Simulation summary

| Compound | Symmetry | Case | Theory | Remark | Result |
|---|---|---|---|---|---|
| Mg2Zn3Ga | P63/mmc | - | DFT (r2SCAN) | - | formation energy per atom -0.1 eV per atom |
| Li2Mn2N3 | C2/m, monoclinic | - | DFT (r2SCAN) | - | ρ 3.74 g/cm^3; energy relative to competing phases 79 meV atom⁻¹; crystal binding energy relative to isolated atoms 3.97 eV per atom; density of states at the Fermi energy 0.18 per eV per atom |
| ZnSnO2 | Pca21 | - | the Bethe-Salpeter equation (on r2SCAN's bands) | - | BSE binding energy of the lowest singlet exciton 0.290 eV; splitting between the lowest singlet and the lowest bright exciton 0.000 meV; energy spacing from the lowest singlet exciton (S_1) to the first nondark one 0.000 meV; total oscillator strength of the first bright excitonic transition 0.95 per nm³; oscillator strength of the first bright exciton along its strongest polarization direction 2.8 per nm³ |
| Be13MgTe14 | P3, trigonal | temperature: 300 | DFT (r2SCAN) | - | phonon thermal conductivity κ_ph in the direction where it is highest, from the Boltzmann equation with r2SCAN at 300 K 31.26 W/m·K; average LTC at 300 K excluding isotope scattering, from r2SCAN Boltzmann transport calculations 34.14 W/m·K; Γ_4ph/Γ_total of heat-carrying phonons at 300 K (r2SCAN, BTE) 8.5 %; phonon mean free path at which the normalized cumulative κ_L reaches 0.5 (BTE with r2SCAN, T = 300 K) 133.5 nm; κ_lat along the a axis at 300 K from the phonon Boltzmann equation in r2SCAN 20.56 W/m·K; κ_ph(300 K) parallel to b from the Peierls–Boltzmann equation at the r²SCAN level 20.56 W/m·K |
| AuBa6Ir | C2, monoclinic | - | DFT (r2SCAN) | - | twice the first moment of the Eliashberg function α²F(ω) 6 meV²; Allen-Dynes logarithmic average frequency ω_ln calculated with the r2SCAN functional 5.4 meV |
| Bi10O39Ti12 | P1, triclinic | - | r2SCANh | - | calculated band-gap energy 2.5 eV |
| AgBiLi2 | F-43m, cubic | - | r2SCAN, with independent particles | - | thin-film extinction coefficient (k) at λ = 365 nm 3.38; optical constant n of the film at a wavelength of 365 nm 3.84 |
| AlCoFe4Si4 | R3m, rhombohedral | - | DFT (r2SCAN) | - | cell volume per atom 10 Å³/atom |
| Ag2Mg5Sb4 | P-42m, tetragonal | - | DFT (r2SCAN) | - | net magnetic moment μ 0.0 μB/atom |
| GeHgS | P21/m, monoclinic | - | G₀W₀@r2SCAN | - | n-type Fermi surface complexity factor N_v*K* from G0W0 2.7; G0W0 electron effective mass along the lightest direction 0.11 m_0; largest principal electron effective mass (G₀W₀) 0.49 m_0; assured electron complexity factor (G0W0) 2.7; assured DOS mass m_d* for electrons from G₀W₀ 0.39 m_0 |
| BiSc2Te | P-6m2, hexagonal | - | HSE06, intrinsic part, bands filled at 300 K | - | spin Hall conductivity σ_SH from the HSE06 hybrid functional -114 ħ/e S/cm; HSE06 spin Hall conductivity with spin polarization parallel to the spin current 81 ħ/e S/cm |
| InPd6Zr | Fm-3m, cubic | - | DFT (r2SCAN) | - | net magnetic moment μ 0.0 μB/atom |
| Hf19N18 | R-3, rhombohedral | - | DFT (r2SCAN) | - | net magnetic moment μ 0.0 μB/atom |
| O4Rh2Sr | P21/m, monoclinic | - | DFT (r2SCAN) | - | net magnetic moment μ 0.0 μB/atom |
| Sr2CaOs9Pt3Sb36 | P-3 | (01-11) surface | DFT (r2SCAN) | may be polar | surface energy per unit area 1.2 J/m2 |
| Cl4Hg2Zn | Pnma, orthorhombic | window: 120 400 | r2SCAN+rVV10 | - | maximum zone-center phonon frequency without the nonanalytic correction 327 cm-1 |